Formula & Symmetry & Functional & Elastic Debye temperature [K] \\
\hline
ordered GaP0.5As0.5 & Pmc21, no. 26 & HSE06 & 391.9 \\
Sc2NiIn2Sn4 & Cmmm & PBEsol & 274.1 \\
Sc8C2N3 & C2/m, no. 12 & PBEsol & 650.5 \\
ordered MgSe0.5Te0.5 & R-3m, no. 166 & PBEsol+D4 & 338.6 \\
Zn3Sb2O6 & P21/c & r2SCAN & 243.8 \\
Al3Ga2P4As & Imm2, no. 44 & PET-OMat-S+D3(BJ) (machine-learned potential) & 447.4 \\
AuRbCsP & Ama2, no. 40 & PBEsol & 116.2 \\
MgCaLiNaBr6 & R3, no. 146 & PET-MAD-S 1.6 (machine-learned potential) & 207.7 \\
AgCu3Ge4P4S4 & R3m, no. 160 & PBEsol & 338.7 \\
ordered YTe0.5S0.5 & R3m, no. 160 & PBEsol & 335.5 \\
SnRu5Sc6 & Immm, no. 71 & PBEsol & 378.1 \\
Zn2PdTa & P4/mmm, no. 123 & PBEsol & 288.6 \\
Pd8Cu3 & C2/m & PBEsol & 309.2 \\
ZnLi3Ir2Mg2 & C222, no. 21 & PET-OMAD-S (machine-learned potential) & 289.4 \\
Bi2CaSr4O2 & P4/mmm, no. 123 & r2SCAN & 248.8 \\
PtNiTi2Ge2 & P-4m2, no. 115 & PBEsol & 392.2 \\
strontium metaniobate & C2/m, no. 12 & PBEsol & 427.0 \\
Sc3AsSe2 & C2/m, no. 12 & HSE06 & 395.6 \\
ordered Ta0.75Nb0.25P & Imm2, no. 44 & PBEsol & 475.4 \\
Cs2Po5 & C2/m, no. 12 & PBEsol & 98.08 \\
InCo2Y2 & P4/mbm, no. 127 & PBEsol & 298.0 \\
Ag7AuGe2Sb & Cm & PET-OMAD-S (machine-learned potential) & 175.0 \\
SnGeC4Si2 & I-4, no. 82 & r2SCAN & 793.1 \\
W2Ir2ZrHf & Imm2, no. 44 & MACE-MPA-0 (machine-learned potential) & 316.9 \\
ordered InP0.4As0.6 & C2, no. 5 & PET-MAD-S 1.6 (machine-learned potential) & 247.7 \\
Cu2HgGeS2Te2 & Fmm2 & PBEsol & 216.2 \\
HfBi2SrSO5 & P1, no. 1 & MACE-MPA-0 (machine-learned potential) & 215.1 \\
Cu2InAlTe4 & I-4 & PBEsol & 219.1 \\
BaSr2CaO4 & P4/mmm & SevenNet-0 (machine-learned potential) & 382.6 \\
Ni8ScP2 & C2/m, no. 12 & PBEsol & 469.1 \\
AgSrSbSe3 & P21/m, no. 11 & PBEsol & 212.8 \\
SrY4Pt4 & C2/m & PET-OMAD-S (machine-learned potential) & 190.0 \\